Calculations on a Se substitutional on S (site 2 of 6) in MgCd5S6 (P3m1) (site fraction 1/18) with r2SCAN yield a substitutional energy of 0.18 eV.
With r2SCAN, we obtain for Sc4ZrCu (P4/mmm) a lattice parameter a of 3.202 Å and a lattice parameter c of 12.95 Å.
With r2SCAN, we obtain for a Sc substitutional on Zr in monoclinic zirconium(IV) molybdate (C2/c) (site fraction 1/4) a substitutional energy of 3.12 eV.
Calculations on a Nb2O2F3(001) slab (C2/c) (10.7 Å thin film) with HSE06 yield a calculated band-gap energy of 1.02 eV.
Calculations on the (100) surface of LaFe2PN (Cmcm) (3.7 Å film) with PBEsol yield a surface energy per unit area of 1.79 J/m².
Calculations on Ti4AlGeC2 (P-6m2) with r2SCAN yield a lattice parameter a of 3.072 Å and a lattice parameter c of 13.32 Å.
With HSE06, we obtain for a Ge substitutional on Si in BeHfSi (P6_3/mmc) (site fraction 1/24) a calculated occupied-unoccupied gap of 0.000 eV.
With HSE06, we obtain for the (010) surface of Ba5RhAu2 (Pbam) (13.4 Å film) (remark: doubtful: the cells may differ in a second way, such as a distortion that only some of them made, so their differences needn't come from the stated change) a work function Φ of 2.34 eV.